With HSE06 hybrid DFT, we obtain for Ag2GaAlS4 (I-4) a calculated Eg^dir of 2.70 eV, a calculated band gap including spin-orbit coupling of 2.69 eV, a calculated density of 4.24 g/cm^3 and an energy relative to the most stable decomposition products of 1 meV atom⁻¹. With r2SCANh, we obtain for ZnGaPS (R3m) (remark: without LO-TO splitting) an ω_max(Γ) of 385 cm⁻¹. Calculations on Ga2SiTe (I-42d) with AMSET without the carriers' screening of phonons (r2SCAN's bands fitted to HSE06's, with spin-orbit coupling) yield a Seebeck coefficient calculated with AMSET at 900 K and a hole concentration of 10¹⁹ cm⁻³ of 402 μV K⁻¹, an inverse hole lifetime due to polar phonons in the impurity-free crystal at 900 K of 48.4 per ps, a POP share of the total hole scattering rate at 900 K (pure crystal) of 85 % and an AMSET electrical conductivity at 900 K for a hole concentration of 10¹⁹ cm⁻³ of 94 S/cm. Calculations on alpha-MoSi2 (I4/mmm) with r2SCAN+rVV10, for the best-conducting or the mean polarisation yield an interband onset energy (interband ε₂ = 1, best-conducting or average polarisation) of 0.79 eV. Calculations on ScPt2In2 (P-3m1) with r2SCAN+rVV10 yield a formation energy from the elements of -0.9 eV per atom. Calculations on TmAgW2O8 (C2/m) with r2SCAN meta-GGA yield a calculated density of 8.63 g/cm^3 and an energy relative to the most stable decomposition products of -31 meV atom⁻¹. Calculations on NaScHfO4 (Pmc21) with r2SCAN meta-GGA yield a calculated Eg^dir of 4.70 eV. With rev-vdW-DF2, we obtain for ZrSe3 (P21/m) a calculated density of 5.71 g/cm^3 and an energy relative to the most stable decomposition products of -55 meV atom⁻¹. With r2SCAN meta-GGA, we obtain for BaPtGe3 (I4mm) a bulk elastic modulus of 84 GPa. With perturbation theory (r2SCAN), we obtain for Na2ZrS3 (C2/m) an optical dielectric constant (AMSET input) of 5.6. Calculations on the (001) surface of CsSrP (P4/nmm) with r2SCAN meta-GGA yield a valence band maximum below the vacuum level of 1.9 eV. Calculations on a (001) slab of AgCu2SbS4 (I-42m) with r2SCAN+rVV10 yield a valence band maximum below the vacuum level of 5.3 eV.